* Nb2HfC3 (space group Immm), on the lattice of Nb2TiC3: DFT-PBEsol DOS within ~0.2 eV of EF 0.290 states/eV per atom, Drude ħω_p (rms average over x, y and z) 6.376 eV, direction-averaged ρλ 9.355 10⁻¹⁶ Ω m²
* tetragonal MgMn₂Sc₃ (space group No. 123): DFT-PBEsol DOS within ~0.2 eV of EF 1.237 states/eV per atom, spin polarisation near the Fermi level -62.43 %, arithmetic mean of the Voigt and Reuss shear moduli 35.73 GPa, VRH Young's modulus 91.52 GPa, elastic modulus C11 121.4 GPa, elastic modulus C12 44.91 GPa